## BeAl₂SiAs₄ [#121]
DFT-r2SCAN results
calculated density: 3.88 g/cm^3
formation energy ΔE_cp relative to the most competing phases: 27 meV atom⁻¹

## RbMg₃AuTe₄ [#166]
HSEsol, of the electrons alone, at long wavelengths results
birefringence Δn: 0.263
refractive index (RI): 2.245

## K₂MoO₂F₄ [#8]
DD-r²SCANH with spin-orbit coupling results
calculated band gap E_g: 7.61 eV

## (OF2)(PF5) [P1], element: O, hole: whole
r²SCAN, with a whole hole results
O K-edge energy at the first inflection point (full core hole): 533.9 eV
position of the lowest-energy peak in the oxygen K-edge X-ray absorption spectrum calculated with a full 1s core hole: 534.3 eV
cross-section σ at the first oxygen K-edge NEXAFS peak with a full 1s hole: 11.927 Mb
position of the oxygen K-edge absorption maximum in the full core-hole (FCH) approximation: 534.3 eV